{"formula": "Al3AsSb2", "sg": "Pmm2", "xc": "r2SCAN", "volume [Å³ per atom]": 27}
{"formula": "CaHfO3", "sg": "R-3", "xc": "PBEsol", "volume [Å³ per atom]": 13}